DFT results

S at film void site 3 (neighbors Ti ×3, Ge ×1, Si ×3) in a-Ti<sub>0.50</sub>(Si,Ge)0.50/Si<sub>0.5</sub>Ge<sub>0.5</sub> contact stack sample #10 by r2SCAN (VASP, relaxed) => segregation energy from the bulk -2.24 eV, shift of the electron barrier 0.0126 eV, volume added by the dopant 6.14 Å³
P hopping along Si⁰-Si²⁺-O at a Si(001)/SiO2 interface, model A (entry 20: Si-Si 2.36 Å, Si-O-Si 139°) at -7.0% strain by PET-MAD (a learned potential) => formation energy relative to the atom in crystalline Si 3.26 eV, energy change in the hop 1.03 eV
Ru (10-11) GB with V_Ru (loose site, 3× cell) by PET-MAD (a learned potential) => segregation energy per defect 0.0975 eV, boundary energy 1.35 J/m², excess volume 0.377 Å
a Σ13(510) grain boundary in Rh with B in hole 3 and B for its tight atom by r2SCAN (our DFT code, on a learned potential's structure, coarse mesh) => segregation energy per defect -1.01 eV
indium impurity occupying germanium site 3 in plane 2, surrounded by 2 Ge and 2 Si, at an amorphous Ti<sub>0.50</sub>(Si,Ge)0.50 contact on Si<sub>0.5</sub>Ge<sub>0.5</sub> (sample 19) by r2SCAN (our DFT code, unrelaxed, spin orbit: False) => segregation energy from the bulk -0.708 eV, shift of the electron barrier 0.310 eV
H<sub>3</sub>Si–SnH<sub>3</sub> bond insertion by Si(SH)(SiH<sub>3</sub>) by CCSD(T) at the basis limit => insertion barrier 13.89 kJ/mol, reaction energy -177.35 kJ/mol, singlet-triplet gap of the attacker 118.77 kJ/mol
C hopping along Si¹⁺-O-Si³⁺ at a Si(110)/SiO2 interface, model A (across 26: Si-O-Si 148°) at -7.0% strain by PET-MAD (a learned potential) => formation energy relative to the atom in crystalline Si 3.27 eV, migration barrier 0.754 eV
As_Si at the a-Ti<sub>0.50</sub>(Si,Ge)0.50/Si<sub>0.5</sub>Ge<sub>0.5</sub> contact (sample 4, plane 5, site 1, neighbours: 1 Ge, 3 Si) by DFT (r2SCAN) => volume added by the dopant 5.77 Å³, energy left once the dopant is taken out 0.00077 eV, volume change left once the dopant is taken out, in size 1.6 Å³
the insertion of CHF into H3C-SiH3 by OrbMol (a learned potential, on PBE0 structures) => insertion barrier 17.68 kJ/mol, reaction energy -324.17 kJ/mol, singlet-triplet gap of the attacker 65.71 kJ/mol
B substituting for Ge in an amorphous Ti<sub>0.33</sub>(Si,Ge)0.67 contact film on Si<sub>0.5</sub>Ge<sub>0.5</sub> (sample 2, site 4, 4 Ti and 3 Si neighbors) by HSE06+SOC => segregation energy from the bulk -0.652 eV, shift of the electron barrier 0.0315 eV
substitutional Ga on Si site 4 of plane 3, with 4 Si nearest neighbors, in sample 14 of an amorphous Ti<sub>0.50</sub>Si<sub>0.50</sub> contact to Si by PET-MAD (a learned potential, unrelaxed) => segregation energy from the bulk -0.235 eV
elementary diffusion step of arsenic along O–Si(IV)–O at the SiO<sub>2</sub>/Si(110) interface with -1.2% applied strain (model A, around site 29, Si–O–Si bridge angles 143° and 157°) by PET-MAD (a learned potential) => formation energy relative to the atom in crystalline Si 3.85 eV, energy change in the hop 0.754 eV
Σ3(111) twin boundary in Rh with S occupying interstitial position 1 by PET-MAD (a learned potential) => segregation energy per defect -0.248 eV, excess volume 1.59 Å
Pb hopping along O-Si⁴⁺-O at a Si(001)/SiO2 interface, model A (around 8: Si-O-Si 134° and 125°) at +5.2% strain by hybrid DFT (HSE06) => formation energy relative to the atom in crystalline Si 2.64 eV, energy change in the hop -0.582 eV
substitutional antimony impurity at the amorphous-Ti<sub>0.50</sub>Si<sub>0.50</sub>-on-Si contact (sample 23, atomic plane 2, Si site 4, first shell of 2 Ti and 3 Si) by a tunnelling model on r2SCAN (VASP, unrelaxed) => log10 of the contact resistivity in Ω cm² -9.34
S-doped Ru (11-24) GB (model 2, interstitial site 1) by PET-MAD (a learned potential) => segregation energy per defect -1.55 eV, boundary energy 1.04 J/m², excess volume 0.575 Å
Sb for Si in plane 2 (site 4, with 4 Si as neighbours) at a contact of amorphous Pt0.50Si0.50 on Si, sample 3 by PET-MAD (a learned potential, unrelaxed) => segregation energy from the bulk -0.469 eV
Ga for Ge in plane 5 (site 3, with 3 Ge and 1 Si as neighbours) at a contact of amorphous Ti0.50(Si,Ge)0.50 on Si0.5Ge0.5, sample 9 by PET-MAD (a learned potential, unrelaxed) => segregation energy from the bulk -0.014 eV
Ge diffusion hop via O-Sn-O, with Sn occupying the Si⁴⁺ site, at a +4.0%-strained SiO<sub>2</sub>/Si(110) interface (model A, around site 12, ∠Si-O-Si = 131° and 129°) by PET-MAD (a learned potential) => energy change in the hop 0.370 eV, migration barrier 1.20 eV
oxygen on a monolayer of Ru on Re(0001) at +1.5% strain by the mean of r2SCAN and BEEF-vdW => O adsorption energy at 1/4 ML -3.01 eV, O adsorption energy from 1/4 to 1/2 ML -2.30 eV, O adsorption energy from 1/2 to 1 ML -1.84 eV, change in work function at 1/4 ML 0.52 eV, upright O vibration at 1/4 ML 459 cm⁻¹, energy of swapping the top two layers under oxygen -0.084 eV/atom
O<sub>ads</sub> on V(110) (O<sub>2</sub> dose 300 L, dosing temperature 250 K) by kinetic Monte Carlo on r2SCAN (VASP) => oxygen coverage 0.99 ML
Mo Σ3(112) GB (variant 2) + O_i at site 1 by PET-MAD (a learned potential) => segregation energy per defect -2.18 eV, boundary energy -2.27 J/m², excess volume 0.492 Å
O<sub>ads</sub> on (0001)-oriented Hf by r2SCAN (our DFT code) (remark: may be unconverged) => change in work function at 1/4 ML -0.18 eV
Σ5(310) Co grain boundary with B at interstitial sites 1 and 2 by PET-OMATPES (a learned potential) => segregation energy per defect -1.87 eV, boundary energy -1.62 J/m², excess volume 0.566 Å
oxygen adsorbed on Rh(111) strained by -0.5% by PET-MAD (a learned potential) => O adsorption energy at 1/4 ML -2.90 eV, O adsorption energy from 1/4 to 1/2 ML -2.38 eV, O adsorption energy from 1/2 to 1 ML -1.23 eV, upright O vibration at 1/4 ML 519 cm⁻¹
ClH<sub>2</sub>Si–NH<sub>2</sub> bond insertion by SiHCl by ωB97M-V (Psi4, def2-TZVPD) => binding energy of the complex 83.16 kJ/mol, insertion barrier -22.15 kJ/mol, reaction energy -170.22 kJ/mol
P_Si at the a-Ti<sub>0.50</sub>(Si,Ge)0.50/Si<sub>0.5</sub>Ge<sub>0.5</sub> contact (sample 1, plane 3, site 1, neighbours: 2 Ge, 2 Si) by PET-MAD (a learned potential, unrelaxed) => segregation energy from the bulk -0.173 eV
Cu Σ9(221) GB + C_i (site 3, 2× cell) by DFT (r2SCAN) => segregation energy per defect -0.652 eV, boundary energy 0.594 J/m², excess volume 0.334 Å, specific resistance 0.3724 fΩ m²
Cu Σ9(114) grain boundary by LDA (CP2K, unrelaxed, minimal basis) => specific resistance 0.1215 fΩ m²
a (10-11) grain boundary in Ru with F in hole 3 by PET-MAD (a learned potential) => segregation energy per defect -1.04 eV, excess volume 0.845 Å
O<sub>ads</sub> on Ag(111) covered with one monolayer of Pt (strain = +3.4%) by the mean of r2SCAN and BEEF-vdW => O adsorption energy at 1/4 ML -1.93 eV, O adsorption energy from 1/4 to 1/2 ML -1.25 eV, O adsorption energy from 1/2 to 1 ML 0.354 eV, energy of swapping the top two layers under oxygen 0.37 eV/atom
Ga in a void of the film (site 2, with 1 Ti and 5 Ge as neighbours) at a contact of amorphous Ti0.50Ge0.50 on Ge, sample 1 by r2SCAN (VASP, unrelaxed, k points: 4) => segregation energy from the bulk 1.19 eV, shift of the electron barrier -0.130 eV